transition-state theory on rev-vdW-DF2//r2SCAN+rVV10 gives bis(acetylacetonato)dioxomolybdenum adsorbed on a full inhibitor layer of (dimethylamino)trimethylsilane (bound by SiMe3(NMe2) → SiC5H14N* + ½ H2; 2.0 per nm²) on clean (110) surface of tungsten (A = 1.48 nm², P = 10 Pa) (remark: not checked against measurements; the inhibitors move aside, over an unknown barrier; with estimated vibrations) a lg θeq for molecular adsorption at 250 °C, with no reactions considered of 0.0.

transition-state theory on r2SCAN+rVV10 gives bis(ethylcyclopentadienyl)ruthenium adsorbed on a full inhibitor layer of butylsilane (bound by SiH3(nBu) → SiC4H11* + ½ H2; 5.6 per nm²), less one molecule per cell, on pristine TiN(100) (A = 1.78 nm², P = 10 Pa) (remark: not checked against measurements; with estimated vibrations) a lg θeq for molecular adsorption at 250 °C, with no reactions considered of -9.2.

transition-state theory on rev-vdW-DF2//r2SCAN+rVV10 predicts that hydridodimethylaluminium adsorbed on amorphous SiO₂ with 4.1 OH/nm² (supercell area of 1.45 nm²) (remark: not checked against measurements; one patch of a glass that a learned potential made; the slab has a lower form) has an Arrhenius activation energy of molecular desorption at 250 °C of 1.11 eV, a log10 k_des (k_des in s⁻¹) for desorption of the intact molecule at 150 °C of 4.9, a log10 k_des (k_des in s⁻¹) for desorption of the intact molecule at 250 °C of 7.5, a log10 k_des (k_des in s⁻¹) for desorption of the intact molecule at 350 °C of 9.2 and a log10 k_des (k_des in s⁻¹) for desorption of the intact molecule at 450 °C of 10.4.

HSE06-D3(BJ)//r2SCAN+rVV10 predicts that the reaction O-[C6H12BO2]* + HfCl4 → O-HfCl3* + [C6H12BO2]Cl at a full inhibitor layer of pinacolborane (bound by HBpin + H* → BC6H12O2* + H2; 3.3 per nm²) on amorphous HfO₂ with 6.7 OH/nm² (supercell area of 1.19 nm²) (remark: not checked against measurements; a surface atom is drawn up, over an unknown barrier; includes a rearrangement of the surface; one patch of a glass that a learned potential made; other bonds change too) has a ΔEr for forming the adsorbed products from the non-interacting reactants of -0.10 eV and an E(separated products) − E(separated reactants) of -0.11 eV.